The (110) surface of cubic Sr2Si in Fm-3m (ending in Sr2Si over Sr2Si, from the bulk band edges) was studied in DFT-HSE06, where its ionization potential (IP) equals 3.35 eV.
A single phosphorus impurity atom in Ni4GeSi3 in P21/m was studied in DFT-r2SCAN (remark: it replaces Ge; with a chemical potential of 0.0 eV for the replaced atom), where its enthalpy of solution from the pure element equals -0.36 eV.
A Sn_P center in beryllium tin phosphide BeSnP2 in I-42d (at the chemical potential limit most favorable to the defect) was studied in r²SCAN with HSE06 band edges, where its formation energy in the +2 charge state with the Fermi level at the valence band maximum equals 1.92 eV, its formation energy in the +1 charge state with the Fermi level at the valence band maximum equals 1.37 eV, its formation energy in the 0 charge state with the Fermi level at the valence band maximum equals 1.73 eV and its formation energy in the -1 charge state with the Fermi level at the valence band maximum equals 2.64 eV.
A F_Se center in cadmium zinc selenide CdZn7Se8 in F-43m (crystallographic site 16e at (0.87, 0.87, 0.87), synthesis conditions most favoring the defect) was studied in r²SCAN with HSE06 band edges, where its formation energy in the +1 charge state with the Fermi level at the valence band maximum equals -0.28 eV, its formation energy in the 0 charge state with the Fermi level at the valence band maximum equals 1.72 eV and its formation energy in the -1 charge state with the Fermi level at the valence band maximum equals 3.27 eV.
Within DFT-r2SCAN, a neutral V_Sc center in intermetallic ScCu4In in F-43m (under scandium-rich conditions) is found to have a formation energy of 2.73 eV.
A V_Te center in rubidium telluride Rb2Te3 in Pnma (Wyckoff position 4c at (0.24, 0.25, 0.78), growth conditions giving the defect its lowest formation energy) was studied in r²SCAN+rVV10 with HSE06 band edges (remark: further charges may be stable), where its defect formation energy with E_F halfway between the VBM and CBM equals 0.71 eV.
The (100) surface plane of Na2CuV2O4F6·2H2O in P21/c (terminated by F over Na) was studied in DFT-r2SCAN, where its tensile surface stress τ averaged over in-plane directions equals -0.2 N/m.
The (001) surface plane of intermetallic Sr2MgAu4Al3 in P-4m2 (terminated by Au over MgAl) was studied in DFT-r2SCAN, where its electron work function equals 4.42 eV.
Within r²SCAN+rVV10 with HSE06 band edges, Li on Sr's site in Sr3SiO in Pnma (site 8d at 0.22 0.03 0.72, in the growth that favours it most) is found to have a formation energy in the 0 charge state with the Fermi level at the valence band maximum of 1.01 eV and a formation energy in the -1 charge state with the Fermi level at the valence band maximum of 1.02 eV.
Within DFT-HSE06, the (001) surface plane of Pb3SI3Br in P21/m (terminated by I over Pb, from the bulk band edges) is found to have an ionization potential (IP) of 6.01 eV.
Within DFT-r2SCAN, a neutral V_Cu center in intermetallic Hf5CuPb3 in P63/mcm (under copper-rich conditions) is found to have a formation energy of 0.70 eV.
Within DFT-HSE06, the (010) surface of HoNbO4 in C2/c (ending in 2 O over Ho, from the bulk band edges) (remark: 4f levels left out) is found to have a conduction band minimum below the vacuum level of 3.27 eV.
Within DFT-r2SCAN, a neutral V_S center in lanthanum copper tin sulfide La3CuSnS7 in P63 (S-rich growth conditions, 6c site at fractional coordinates (0.09, 0.57, 0.26)) is found to have a formation energy of 1.65 eV.
Within r²SCAN with HSE06 band edges, a Tb_Zn center in zinc beryllium telluride ZnBe3Te4 in P-43m (at the chemical potential limit most favorable to the defect) is found to have a defect formation energy with E_F halfway between the VBM and CBM of 2.79 eV.
A random solid solution of FexCd1−xPt (x = 0.25) in P4/mmm was studied in DFT-r2SCAN, where its average volume per atom equals 16.3 Å3/atom.
A V_Ag center in C6H6AgNO3S in P21/c was studied in DFT-HSE06 (remark: further charges may be stable), where its acceptor level (0/1−) above E_v equals 0.95 eV and its acceptor level (0/1−) below E_c equals 3.27 eV.
The (100) surface plane of NaCl-type manganese mononitride (terminated by MnN over MnN) was studied in DFT-r2SCAN, where its tensile surface stress τ averaged over in-plane directions equals 4.2 N/m.
A neutral V_Zr center in zirconium tin oxide Zr5Sn3O in P63/mcm (under Zr-rich growth conditions, lattice site 4d (1/3, 2/3, 0)) was studied in DFT-r2SCAN, where its energy of formation with atoms fixed at their unrelaxed positions equals 2.30 eV and its ΔM_tot equals 0.0 μB.
A vacancy of Hf next to interstitial H in HfO2 in Pca21 was studied in PBE0 (remark: v_Hf can rearrange into a lower defect), where its complex binding energy for V_Hf^{2-} + H_i^{1+} ⇌ (V_Hf-H_i)^{1-} (energy cost of separating the pair) equals 1.89 eV.
A random alloy of V0.5Cr0.5O2 in Cmmm was studied in r²SCAN+U (remark: The cell didn't keep the structure that is given, since the atoms of one kind of site moved 0.22 Å together, so its values are those of a distorted form), where its mean absolute spin magnetic moment within Cr atomic spheres equals 2.28 μB and its mean absolute spin magnetic moment within V atomic spheres equals 0.28 μB.
Within r²SCAN with HSE06 band edges, a V_Ag center in chalcopyrite silver aluminum selenide is found to have an acceptor level (0/1−) above E_v of 0.12 eV and an acceptor level (0/1−) below E_c of 2.19 eV.
Within DFT-r2SCAN, the (10-11) surface of NiGe in P63/mmc (ending in half a plane of Ni over Ge) is found to have an out-of-plane displacement of outer nickel atoms (positive away from the slab centre) of -2.15 Å.
A F_O center in tetragonal lead titanate (1b site (0.5, 0.5, 0.84)) was studied in DFT-HSE06 (remark: further charges may be stable), where its donor level (1+/0) above E_v equals 2.35 eV and its donor level (1+/0) below E_c equals 0.77 eV.
The (010) surface plane of Ti2La2SiO9 in C2/m (terminated by Ti (out of TiO4) over 4 O (out of TiO4) and O) was studied in DFT-r2SCAN, where its specific surface energy equals 1.31 J/m2.